DFT results

tetragonal ZrCr5Ga2 (P-4m2)
functional: DFT (PBEsol)
energy of formation: 0.03 eV per atom